Calculated properties

the gas-phase dissociation Htfac⁻ → CH3C(O)CHCCF3⁻ + OH (parent molecule: trifluoroacetylacetone (enol)) was studied in ωB97M-V//ωB97X-D3(BJ) (remark: not checked against measurements), where its ΔE of dissociation at 0 K equals 3.25 eV.
Within ωB97M-V//ωB97X-D3(BJ), the gas-phase dissociation Co(SiCl3)(CO)⁻ → Co(CO)⁻ + SiCl3 (remark: not checked against measurements; spin-contaminated) is found to have a ΔE of dissociation at 0 K of 4.53 eV.
Within ωB97M-V//ωB97X-D3(BJ), the gas-phase dissociation Ga(iPr)⁺ → Ga + iPr⁺ (remark: not checked against measurements) is found to have a ΔE of dissociation at 0 K of 2.41 eV.
the gas-phase dissociation SiCl3(dmp)⁺ → SiCl2(dmp)⁺ + Cl (dmp: 3-dimethylaminopropyl) was studied in ωB97M-V//ωB97X-D3(BJ) (remark: not checked against measurements), where its ΔE of dissociation at 0 K equals 1.31 eV.
the gas-phase dissociation MoCl5(SH)⁺ (rearranged) → MoCl4(SH)⁺ (as loosely held pieces) + Cl was studied in ωB97M-V//ωB97X-D3(BJ) (remark: not checked against measurements), where its ΔE of dissociation at 0 K equals 1.58 eV.
the gas-phase dissociation SiMe2(NHSiMe3)⁻ → SiMe2 + NHSiMe3⁻ was studied in ωB97M-V//ωB97X-D3(BJ) (remark: not checked against measurements), where its ΔE of dissociation at 0 K equals 2.90 eV.
the gas-phase dissociation CuH(hfac)⁻ → CuH⁻ + hfac (hfac: hexafluoroacetylacetonato) was studied in ωB97M-V//ωB97X-D3(BJ) (remark: not checked against measurements; the double hybrid and the other functionals disagree), where its ΔE of dissociation at 0 K equals 5.32 eV.
Within ωB97M-V//ωB97X-D3(BJ), the SnO + F⁺ dissociation channel of isolated SnOF⁺ (remark: not checked against measurements; unsure, as CCSD(T) disagrees; a ground state's spin is unsure) is found to have a ΔE of dissociation at 0 K of 10.32 eV.